First-principles data

r2SCAN+SOC run on Sr₂TiTaO₆ (Fm3̄m, no. 225), Sr-site Sc, 1-in-8 replacement (remark: doubtful: the cell's symmetry or starting geometry may have kept it from a lower structure) finished: density of states within about 0.4 eV of the Fermi level = 0.379 states/eV per atom
BEEF-vdW run on Ti₂Pd₅Cu (I4/mmm, no. 139) finished: density of states within about 0.4 eV of the Fermi level = 1.068 states/eV per atom, spin polarisation near the Fermi level = 34.10 %, largest spin moment on one atom = 0.433 μB
GGA-PBEsol run on Ga₅AlN₂As₄ (Cm, no. 8) (remark: doubtful: it relaxed to a cell whose proportions differ from the given one's by over 8%) finished: density of states within about 0.4 eV of the Fermi level = 0.039 states/eV per atom
r2SCAN+SOC run on In4N2PSb (Amm2), As substituting for Sb, 1 in 4 finished: density of states within about 0.4 eV of the Fermi level = 0.134 states/eV per atom
rev-vdW-DF2 run on Mg₁₄NbCu (P6̄m2, no. 187) finished: density of states within about 0.4 eV of the Fermi level = 0.426 states/eV per atom
vdW-DF3-opt1 run on LaRuPdSi₂ (I4̄m2, no. 119), La-site Zr, 1-in-9 replacement finished: density of states within about 0.4 eV of the Fermi level = 0.546 states/eV per atom
r²SCAN run on Nb₃AsSe₃ (P6₃/m, no. 176), As-site Pb, 1-in-4 replacement finished: density of states within about 0.4 eV of the Fermi level = 0.450 states/eV per atom
BEEF-vdW run on HfZr₆C₂N₅ (Imm2, no. 44) finished: density of states within about 0.4 eV of the Fermi level = 0.285 states/eV per atom